Computed values

1. PbSnSeTe (Pmc21, orthorhombic): r2SCAN+rVV10 E_form -0.46 eV per atom
2. PbSrTe2 (R-3m, rhombohedral): MS1 E_form -1.08 eV per atom
3. TaZr2Se6 (P-3m1): rVV10 E_form -1.09 eV per atom
4. PtSn2Se6 (P-31m, trigonal): rev-vdW-DF2 E_form -0.36 eV per atom
5. La4Cu2LiZnSi4 (Imm2): SevenNet-l3i5 (machine-learned potential) E_form -0.63 eV per atom
6. NbInO3 (R3m, rhombohedral): WC E_form -2.06 eV per atom
7. Mo4W2C5Si (P3m1, trigonal): optB88-vdW (remark: doubtful: it includes the strain energy of another functional's geometry) E_form -0.15 eV per atom
8. Zn4HgSTe4 (I-4, tetragonal): DFT-HSE06 E_form -0.59 eV per atom
9. ScLuN2 (Cmmm, orthorhombic): DFT-HSE06 E_form -1.96 eV per atom
10. CaH4O2BrCl (Imm2, orthorhombic): MS1 E_form -1.49 eV per atom
11. BAl2P2As (P3m1, trigonal): PET-MAD-S 1.6+D3(BJ) (machine-learned potential) E_form -0.29 eV per atom
12. W8Al3C (P422): BEEF-vdW E_form 0.28 eV per atom